Simulation summary

| formula | symmetry | method | zero-point shift of the gap, with r2SCAN's phonons [meV] | shift of the gap at 300 K from the static crystal's, with r2SCAN's phonons [meV] | change of the gap with temperature near 300 K, with r2SCAN's phonons [meV/K] |
|---|---|---|---|---|---|
| defect chalcopyrite CdGa2Te4 | I-4 | r²SCAN's harmonic phonons, and in part a learned potential's expansion of a structure that it relaxed and DFT didn't | -45 | -146 | -0.427 |